We ran LDA on the (010) surface of Ga2AlAs3 [Cc] (3.5 Å film) and found that its electron affinity is 3.75 eV.
We ran HSE12 on a freestanding sheet of Hf2SnSe6 [P-31m, no. 162] (3-layer) and found that its computed min. direct gap is 1.549 eV.
When a neutral Nb antisite on the Mo site in NbMoPt2Al4 [Pmm2, no. 25] (supercell of 32 atoms) is calculated with r²SCAN, the avg. 1NN radial relaxation around the defect (+ outward, − inward) is 0.065 Å and the largest host-atom relaxation distance is 0.939 Å.
When SbS2 [C2/m, no. 12] is calculated with r2SCAN+D3(BJ), the cell volume per atom is 23.9 A^3/atom.
When the (001) face of Au4Sn2Bi3 [C2/m, no. 12] (t_film = 8.1 Å) is calculated with r2SCAN+SOC, the vacuum work function is 4.30 eV.
When Sn substituting for P in chalcopyrite CdGeP2 [I-42d] (1 in 16) is calculated with r²SCAN, the cell spin magnetic moment is 0.999 Bohr magnetons and the largest on-site spin moment is 0.266 Bohr magnetons.
When Cu2GeSSe2 [Cmc21] is calculated with HSE06, the E_form is -0.36 eV per atom.
We ran r²SCAN on the (110) face of LaSc2Al3 [P4/mmm, no. 123] (t_film = 12.2 Å) and found that its vacuum work function is 3.43 eV.